DFT results

According to vdW-DF3-opt1, Al3Ni2Ru4SiTi2 (#107) has a density of states N(E) averaged over approximately E_F ± 0.4 eV of 0.383 states/eV per atom. According to DFT-LDA, CsIn3 (#119) (-1.5% uniaxial deformation along [001], cell otherwise fixed) has a density of states N(E) averaged over approximately E_F ± 0.4 eV of 0.173 states/eV per atom. At the r²SCAN+SOC level, Bi2La8SSeTe4 (#12) shows a density of states N(E) averaged over approximately E_F ± 0.4 eV of 0.537 states/eV per atom. At the SCAN level, TaNb2Ni2Al7 (Cm) (at 4 GPa) shows a density of states N(E) averaged over approximately E_F ± 0.4 eV of 0.562 states/eV per atom. At the r²SCAN+D3(BJ) level, Se5V2 (#11) shows a density of states N(E) averaged over approximately E_F ± 0.4 eV of 0.370 states/eV per atom, a spin polarization P close to the Fermi level of 46.61 % and a maximum site-projected spin moment of 1.479 μ_B. At the DFT-LDA level, Co2IrNi2Si10 (#160) shows a density of states N(E) averaged over approximately E_F ± 0.4 eV of 0.223 states/eV per atom. At the HSE06 hybrid DFT level, AlInZr4 (#8) shows a density of states N(E) averaged over approximately E_F ± 0.4 eV of 0.733 states/eV per atom. At the r²SCAN+SOC level, Sr2PtAuGa12 (I4/mmm) shows a density of states N(E) averaged over approximately E_F ± 0.4 eV of 0.267 states/eV per atom. According to LAK, CaTiSeO6 (P-31m) has a density of states N(E) averaged over approximately E_F ± 0.4 eV of 0.409 states/eV per atom, a spin polarization P close to the Fermi level of -52.56 % and a maximum site-projected spin moment of 0.173 μ_B. At the HSE06 hybrid DFT level, AlC2TiW2 (#194) (biaxially strained by +3% in the (0001) plane) shows a density of states N(E) averaged over approximately E_F ± 0.4 eV of 0.350 states/eV per atom. According to GAM, Ba2Fe3O8Y (#123) has a density of states N(E) averaged over approximately E_F ± 0.4 eV of 0.258 states/eV per atom, a spin polarization P close to the Fermi level of -52.52 % and a maximum site-projected spin moment of 3.919 μ_B. When Ba2Fe3O8Y (P4/mmm) is measured, the ordered moment is 3.8 μB (for Fe, 10 K, neutron diffraction). At the SCAN level, HfSe2Te2Zr (#164) (biaxially strained by -0.5% in the (0001) plane) shows a density of states N(E) averaged over approximately E_F ± 0.4 eV of 0.191 states/eV per atom.